Calculated properties

Q: What does DFT-r2SCAN give for the zirconium indium gallium nitride Zr<sub>4</sub>InGaN<sub>2</sub> in P-6m2, hexagonal?
A: The interband ε<sub>2</sub> at 3 eV is 13 and the interband ε<sub>2</sub> at 5 eV is 7.8.